DFT results

Antimony substituting for nitrogen (Sb_N) in 2H-AlN (charge -1, spin 1/2, about Cs symmetry) was studied in DD-PBE0 on HSE06 geometries, where its total spin population on the Al atoms equals 0.64 electrons, its total spin population on the N atoms equals 0.36 electrons and its total spin population on the Sb atoms equals 0.00 electrons. Within PBEsol on HSE06 geometries, F on O's site next to Mg on Al's site in α-Al2O3 in R-3c (charge -1, spin 1/2, about C1 symmetry) (remark: this charge is never the stable one) is found to have a total spin population on the Al atoms of 0.43 electrons, a total spin population on the F atoms of 0.14 electrons, a total spin population on the Mg atoms of 0.05 electrons and a total spin population on the O atoms of 0.38 electrons.